DFT results

Q: What does rev-vdW-DF2 give for MgAl2Te4 (R-3m)?
A: The density is 4.47 g/cm³ and the formation energy ΔEcp relative to the most competing phases is 33 meV per atom.

Q: What does r2SCAN (on a learned potential's structures, which DFT didn't relax again where its forces were small, with any size correction from that potential's own relaxations) give for Fe1 Ir1 O4 (I41md)?
A: The migration barrier Em for 3D O diffusion by the vacancy mechanism is 1.04 eV.

Task: estimate the r2SCAN+rVV10 result for La1 Sn2 (Cmmm).
Answer: density 7.15 g/cm³, formation energy ΔEcp relative to the most competing phases 15 meV per atom, cohesive energy of the solid 4.43 eV atom⁻¹ and total density of states (TDOS) at EF 0.46 per eV per atom

Q: What does r2SCAN+U+rVV10 give for NaSmCoWO6 (P21)?
A: The volume is 11.6 Å³ per atom.

Task: estimate the r2SCAN+rVV10 result for K1 Mg1 Sb1 (P63/mmc).
Answer: net magnetization 0.00 μB/atom

Task: estimate the r2SCAN result for the (11-21) face of Ba1 Ge3 O9 Sn1 (P-6c2) (remark: perhaps lowered by a distortion).
Answer: specific surface energy 1.32 J/m2

Task: estimate the r2SCAN result for the (11-22) face of Cu1 Ni5 Si3 (P63/mcm) (no spin).
Answer: specific surface energy 1.77 J/m2

Q: What does HSE06 give for Ba1 Ca1 O6 Sr1 W1 (I-4)?
A: The net magnetization is 0.00 μB/atom.

Q: What does r2SCAN+rVV10 give for SrYF5 (C2/c)?
A: The volume is 13.4 Å³ per atom.

Task: estimate the r2SCANh result for Bi1 Ca8 O38 Ta11 (P2).
Answer: theoretical band gap in the presence of spin-orbit coupling 3.63 eV, density 6.52 g/cm³ and formation energy ΔEcp relative to the most competing phases 124 meV per atom

Task: estimate the r2SCAN result for rock-salt SrS (Fm-3m) (no spin).
Answer: density 3.60 g/cm³ and cohesive energy of the solid 4.83 eV atom⁻¹
Experimentally, SrS (cubic, Fm-3m) has a density of 3.7 g/cm³ (288 K). Experimentally, SrS (rock salt, Fm-3m) has a cohesive energy of 213.7 kcal/mol.

Q: What does r2SCAN+DMFT at 300 K with a fixed double counting, paramagnetic give for Co3 Rh1 (P-6m2) (double counting: fixed, kelvin: 300)?
A: The PM-state E_gap (DMFT) is 0.0 eV, the largest long-lived local moment along one axis in paramagnetic DMFT is 0.51 μB and the largest instantaneous local magnetic moment along one axis from DMFT is 1.59 μB.

Q: What does r2SCAN+U give for Cl1 Cu6 Gd1 O8 (Fm-3m) (remark: the magnetic order is undecided)?
A: The net magnetization is 0.19 μB/atom.

Q: What does Boltzmann equation in PET-MAD, on a structure that the potential relaxed and DFT didn't give for CuIn2S3I (Cm) (temperature: 300)?
A: The Tr(κL)/3 at room temperature (BTE, ML interatomic potential) is 3.93 W/(m·K), the largest eigenvalue of the κl tensor at room temperature (MLIP + BTE) is 5.65 W/(m·K), the lattice thermal conductivity along the least conductive direction at room temperature (BTE, machine-learned potential) is 2.84 W/(m·K), the highest-to-lowest directional ratio of lattice thermal conductivity κl at room temperature obtained by solving the BTE with a machine learning potential (MLP) is 1.99, the orientation-averaged phonon thermal conductivity at room temperature excluding phonon-isotope scattering (BTE with MLIP force constants) is 3.94 W/(m·K) and the mean relative phonon linewidth at room temperature (BTE, machine-learning potential) is 2.68 %.

Task: estimate the the study of a defect in HSE06 (with r2SCAN's lattice and size correction) result for interstitial Cu in scheelite-type ScVO4 (I41/a).
Answer: depth of the defect donor level from the conduction band edge (HSE06 hybrid functional) 1.35 eV and HSE06 depth of the defect's deepest level from the nearer band edge 1.88 eV

Q: What does r2SCAN+rVV10 give for the (110) face of chalcopyrite lithium gallium ditelluride?
A: The specific surface energy is 0.44 J/m2.